DFT results

formula  symmetry  theory  remark  total magnetic moment per atom [μB/atom]
CsKPdPo2  Pmmn  r2SCAN meta-GGA  -  0.0
hexagonal CuNdSi  P-6m2  r2SCAN meta-GGA  4f moments left out  0.1
triclinic BaSbO5H3  P-1  r2SCAN+rVV10  -  0.0
monoclinic Be2ZnO3  Cc  r2SCANh  -  0.0
LaNiAl  P-62m  r2SCAN meta-GGA  -  0.0
monoclinic FeMnF8  C2/m  r2SCAN+U  -  0.0
triclinic MoUCaO6  P-1  r2SCAN+U  -  0.2
Lu2Mg3Sn3  P4/mmm  r2SCAN meta-GGA  -  0.0
rhombohedral BaNi3V2O10H2  R-3m  r2SCAN+U  the magnetic order is undecided  0.3
tetragonal Y4AsP2  I-42d  r2SCAN meta-GGA  -  0.0
rock-salt CoO  -  HSE06 hybrid DFT  -  0.0
orthorhombic AlBa3S4Cl  Pnma  r2SCAN+rVV10  -  0.0